Simulation summary

VN (space group P-6m2), H trapped at a vacancy of N, H next to 6 V and 8 N, including the vacancy's formation, H taken from H2 gas, removed N referred to the pure element / RPBE on rescaled r2SCAN geometries (remark: not checked against measurements) / solution energy without ZPE correction: 3.13 eV / solution energy including r2SCAN zero-point energy: 3.17 eV